According to r²SCAN+rVV10, C12H12Br2N2Zn (P-1) has an elastic modulus c11 of 18.7 GPa, an elastic modulus c12 of 15.4 GPa, an elastic modulus c13 of 13.6 GPa, an elastic modulus c22 of 26.3 GPa, an elastic modulus c23 of 12.4 GPa and an elastic modulus c33 of 17.7 GPa.
At the r2SCAN level, tetragonal Sc5Pd4Pt (P4/mmm, no. 123) shows an energy width ΔE of the hyperbolic window of 0.00 eV and an average interband ε₂ between 800 and 2500 nm of 9.6.